Simulation summary

PBE run on MgS, slab cut parallel to the (001) plane, ≈10-Å-thick layer finished: electron affinity = 2.70 eV
PBEsol run on CeAl2 (Fd-3m), neutral Al vacancy, 24-atom cell, Ce-rich finished: formation energy = 1.43 eV
Stillinger-Weber (force field) run on orthorhombic Cd2Zn2Te3Se (Fmm2) finished: transverse speed of sound in a polycrystal = 2.014 km/s, elastic Debye temperature = 217.2 K
WC run on orthorhombic PdNi3(110) (Pmmm), 6.2 Å thin film (remark: doubtful: it includes the strain energy of another functional's geometry) finished: surface energy = 2.26 J/m2
PBE run on trigonal GaAlP2(11-20) (P3m1), 7.8 Å thin film finished: electron affinity = 3.78 eV
PBE run on orthorhombic WMo(100) (Cmmm), 7.9 Å thin film finished: work function = 4.07 eV
PBEsol run on monoclinic Te5Se(100) (C2), 17.6 Å thin film finished: surface energy = 0.52 J/m2
PBE run on monoclinic Sc2GaAl3N6 (C2/m) finished: hole mass (harmonic mean over directions) = 0.503 m_e, shear modulus (Hill average) = 150.7 GPa, Young's modulus (Hill average) = 368.0 GPa, highest zone-centre vibration of the computed cell = 681.5 cm⁻¹, energy of mixing from ScAlN2 and GaAlN2 in the R-3m structure = 3.181 meV/atom
PBEsol run on rhombohedral Ga2CS (R3m), neutral H in an interstitial position, cell size N_atoms = 28 finished: largest shift of a host atom = 0.604 Å
PBE run on In2AlPAs2 (Cm), (010) surface, 8.3 Å film finished: ionization energy = 5.13 eV
PBE run on Li4I3Cl (Pm-3m) (remark: doubtful) finished: mean electron effective mass = 0.40 m_e
r2SCAN+rVV10 run on rhombohedral perovskite CsGeI3, neutral Cs vacancy, 45 atoms per supercell, pure elements as reference (remark: doubtful: it includes the strain energy of another functional's geometry) finished: formation energy = 4.28 eV
HSEsol run on rhombohedral Ga2LuInO6 (R3) finished: theoretical band gap = 3.89 eV
r2SCAN run on ScVSi4, slab cut parallel to the (110) plane, about 8 Å thick, orientation given in the ordered crystal's axes, with lanthanum in place of the outermost scandium (remark: doubtful: the cells may differ in a second way, such as a distortion that only some of them made, so their differences needn't come from the stated change) finished: work function = 3.29 eV
PET-OMAD-S (machine-learned potential) run on tetragonal LiGe(110) (I4_1/a), 10.5 Å thin film finished: surface energy = 0.53 J/m2
PBE run on trigonal TaWC(11-20) (P3m1), 6.1 Å thin film (remark: doubtful: it includes the strain energy of another functional's geometry) finished: surface energy = 3.58 J/m2